First-principles data

## Na$_{6}$O(SO$_{4}$)$_{2}$ (No. 225)
r2SCAN meta-GGA results
rms displacement along one axis at 0 K (Na): 0.065 Å
rms displacement along one axis at 0 K (S): 0.044 Å
rms displacement along one axis at 0 K (O): 0.065 Å

## Y$_{3}$BiO$_{7}$ (No. 63)
r2SCAN meta-GGA results
rms displacement along one axis at 0 K (Y): 0.037 Å
rms displacement along one axis at 0 K (Bi): 0.025 Å
rms displacement along one axis at 0 K (O): 0.058 Å

## Zn$_{3}$BeSe$_{4}$ (No. 121)
r2SCAN meta-GGA results
rms displacement along one axis at 0 K (Zn): 0.047 Å
rms displacement along one axis at 0 K (Be): 0.070 Å
rms displacement along one axis at 0 K (Se): 0.041 Å

## cubic Laves phase HfMo$_{2}$
r2SCAN meta-GGA results
rms displacement along one axis at 0 K (Hf): 0.030 Å
rms displacement along one axis at 0 K (Mo): 0.032 Å

## C54 titanium digermanide (No. 70)
r2SCAN meta-GGA results
rms displacement along one axis at 0 K (Ti): 0.040 Å
rms displacement along one axis at 0 K (Ge): 0.040 Å

## triclinic potassium gadolinium molybdate
r2SCAN meta-GGA results
rms displacement along one axis at 0 K (K): 0.060 Å
rms displacement along one axis at 0 K (Gd): 0.033 Å
rms displacement along one axis at 0 K (Mo): 0.037 Å
rms displacement along one axis at 0 K (O): 0.063 Å

## VP$_{2}$O$_{7}$ (No. 43)
r2SCAN+U results
rms displacement along one axis at 0 K (V): 0.042 Å
rms displacement along one axis at 0 K (P): 0.041 Å
rms displacement along one axis at 0 K (O): 0.062 Å

## LaAg$_{2}$O$_{4}$ (No. 15)
r2SCAN meta-GGA results
rms displacement along one axis at 0 K (Ag): 0.035 Å
rms displacement along one axis at 0 K (La): 0.033 Å
rms displacement along one axis at 0 K (O): 0.058 Å

## SrCaN$_{2}$ (No. 12)
r2SCAN meta-GGA results
rms displacement along one axis at 0 K (Sr): 0.041 Å
rms displacement along one axis at 0 K (Ca): 0.048 Å
rms displacement along one axis at 0 K (N): 0.065 Å

## Ba$_{2}$Bi$_{3}$ (No. 71)
r2SCAN+rVV10 results
rms displacement along one axis at 0 K (Ba): 0.043 Å
rms displacement along one axis at 0 K (Bi): 0.041 Å

## Cs$_{4}$Mg$_{3}$H$_{10}$ (No. 64)
r2SCAN meta-GGA results
rms displacement along one axis at 0 K (Cs): 0.049 Å
rms displacement along one axis at 0 K (Mg): 0.061 Å
rms displacement along one axis at 0 K (H): 0.154 Å

## MgP (P42/mnm)
r2SCAN meta-GGA results
rms displacement along one axis at 0 K (Mg): 0.059 Å
rms displacement along one axis at 0 K (P): 0.053 Å